{"formula": "Cu6Mn9O20", "sg": "Cm, No. 8", "xc": "r2SCAN+U+rVV10", "ΔH_f [eV/atom]": -1.56}
{"formula": "InAsO4", "sg": "I41/a", "xc": "DFT (r2SCAN)", "ΔH_f [eV/atom]": -1.58, "experiment": "InAsO4 (phase not stated): formation enthalpy -233.8 kcal/mol, or -1.69 eV/atom (298 K)"}
{"formula": "rock-salt YN", "sg": "Fm-3m", "xc": "r2SCAN+rVV10", "ΔH_f [eV/atom]": -2.04, "experiment": "formation enthalpy -299.2 kJ/mol, or -1.551 eV/atom (cubic, 298 K)"}
{"formula": "MoGa2", "sg": "Fddd, No. 70", "xc": "r2SCAN+rVV10", "ΔH_f [eV/atom]": -0.12}
{"formula": "Pd3Te4", "sg": "C2/m, No. 12", "xc": "optB86b-vdW", "ΔH_f [eV/atom]": -0.33}
{"formula": "Ca9Cu2Zn4O14", "sg": "C2/m, No. 12", "xc": "hybrid DFT (HSE06)", "ΔH_f [eV/atom]": -2.29}
{"formula": "ZnSiAsP", "sg": "Cc", "xc": "r2SCAN+rVV10", "ΔH_f [eV/atom]": -0.33}
{"formula": "NbTe3", "sg": "Cmcm, No. 63", "xc": "optB86b-vdW", "ΔH_f [eV/atom]": -0.38}